Calculated properties

At the HSE06 level, the neutral V_Zn defect in Zr₆FeZn in C2/m, no. 12 (supercell size: 32 atoms, reference: pure elements) (remark: doubtful: it includes the strain energy of another functional's geometry) shows a ΔEf of 1.58 eV. At the r2SCAN level, the (010) surface of PbSnSSe in Cm (18.8 Å film) shows an EA of 3.61 eV.